1. CrSnO2 [R-3m]: r²SCAN+U hyperbolic bandwidth 2.61 eV, absorptive part ε<sub>2</sub> of the interband dielectric function averaged from 800 to 2500 nm 1.6
2. YNiBi2 [P4/nmm]: DFT (r2SCAN) computed band-gap energy 0.00 eV